First-principles data

- amorphous 5:1:6 indium-gallium-zinc oxide, O atom (bonded to 2 In, 1 Ga and 1 Zn at 1.90 to 2.46 Å), quenched structure 4, no defects: r2SCAN with semicore states (remark: such values missed their lab check; a learned potential made the glass) ¹⁷O quadrupole coupling C_Q (eQV_zz/h) -2.62 MHz
- gas-phase oxidative addition Ir(EtCp) + H2O → IrH(EtCp)(OH): transition-state theory with Eckart tunneling on PBE0-D3(BJ)//ωB97X-D3(BJ) (remark: the same calculation in ωB97M-V missed its lab check on rates; needs a change of spin, so may be far slower; overstated, as the saddle lies below the reactants; may be far slower at low pressure; strong spin-orbit coupling is left out) log₁₀ k∞ at 100 °C (singlet PES, k∞ in cm³ molec⁻¹ s⁻¹) -9.3, log₁₀ k∞ at 200 °C (singlet PES, k∞ in cm³ molec⁻¹ s⁻¹) -9.2, log₁₀ k∞ at 300 °C (singlet PES, k∞ in cm³ molec⁻¹ s⁻¹) -9.5, log₁₀ k∞ at 400 °C (singlet PES, k∞ in cm³ molec⁻¹ s⁻¹) -9.9
- baddeleyite-type hafnia, Ru at an interstitial site, charge -1, spin 1/2, about C1 symmetry, nucleus: Ru with 4 O at 2.04 to 2.28 Å and 5 Hf at 2.59 to 2.76 Å, part of the defect and with the most spin: hybrid DFT (HSE06) (remark: transition-metal guests' couplings missed their lab check; this charge is never the stable one; the orbital term is left out, and may be large) ¹⁰¹Ru isotropic hyperfine constant -121 MHz, ¹⁰¹Ru anisotropic hyperfine constant b (A∥ = a + 2b) -23.5 MHz
- glassy InGaZnO₄, O atom (bonded to 2 In, 1 Ga and 1 Zn; 3.29 Å from the defect) at interstitial H (charge -1; as H on metal; nearest metals In at 1.8 Å, In at 1.9 Å, Ga at 3.1 Å, Ga at 3.2 Å and Zn at 3.4 Å): HSE06 on r2SCAN geometries (remark: such values missed their lab check; a learned potential made the glass; usually not the lowest form at this charge; includes a lasting rearrangement of the glass) ¹⁷O quadrupole coupling C_Q (eQV_zz/h) 2.09 MHz
- molybdenum (Mo) (Im-3m, cubic), Ag substituting for Mo at a ⟨100⟩ edge dislocation, ⟨100⟩(011) slip system, dislocation line along ⟨011⟩, one defect every 8.9 Å along the dislocation: DFT (PBEsol) shortest interatomic distance to Ag at the core 2.64 Å, net charge of Ag at the dislocation core from Löwdin population analysis 0.48 e, distance of the lowest-energy site from the dislocation core centre 1.4 Å, excess Voronoi volume of its most stable site in the clean dislocation core 23.7 %
- (1 -2 0)//(-1 -4 2) asymmetric boundary (67°) in MnP-structured RhSi: DFT (r2SCAN) (remark: not checked against measurements) grain boundary energy per unit area 0.97 J m⁻²
- reaction RuCp2(g) → Ru(s) + 5 C2H2(g): ωB97M-V with measured sublimation enthalpies (remark: this method missed its lab check) ΔH_298K for the reaction 9.63 eV
- Si-centred dangling bond with O₂Si back-bonds near the interface of SiO₂ grown on Si(110), d_int = 1.4 Å (in a-SiO₂, from interface #1): hybrid DFT (HSE06) (remark: one site in one model; one charge is only metastable; this method missed its lab check) thermodynamic charge-state transition energy (0/-1) from the top of the silicon valence band 1.54 eV, Ec − E(0/-1), Si -0.41 eV, thermodynamic charge-state transition energy (0/-1) measured from the valence band top of amorphous SiO₂ 5.07 eV, EC − Et (0/-1, a-SiO₂) 2.40 eV
- 180° ferroelectric domain wall lying in the (21-30) plane of wurtzite Al₀.₈₇₀B₀.₁₃₀N, array of kinks spaced 2.5 cells apart on an IDB*, wall moves as the kinks move, one random distribution of the atoms over 216 sites: r2SCAN+rVV10 mean bond distance around Al atoms in the domain interior 1.881 Å, mean bond distance around B atoms in the domain interior 1.656 Å, ⟨d(Al)⟩ at the DW 1.876 Å, ⟨d(B)⟩ at the DW 1.640 Å
- gas-phase dissociative electron attachment e⁻ + TaCl4(SMe) → TaCl4⁻ + SMe: PBE0-D3(BJ)//ωB97X-D3(BJ) (remark: not checked against measurements; a ground state's spin is unsure) thermodynamic threshold (T = 0 K) 0.95 eV
- gas-phase dissociation Ti(NEt2)2 → Ti(NEt2) + NEt2: PBE0-D3(BJ)//ωB97X-D3(BJ) (remark: not checked against measurements; a ground state's spin is unsure) BDE at 0 K 3.42 eV
- unsupported orthorhombic TiO₂(110) film (α-PbO₂ type, Pbcn, 4 cation layers), hkl relative to a 4.5 Å × 5.5 Å × 4.9 Å cell, unpassivated: r2SCAN+rVV10 (remark: not checked against measurements) diagonal component of the surface stress tensor along the 4.88 Å cell edge (tension positive) -4.91 N/m, surface stress τ transverse to the 4.88 Å unit-cell edge (τ > 0 tensile) -2.25 N/m, absolute in-plane shear surface stress parallel to the 4.88 Å cell edge 0.00 N/m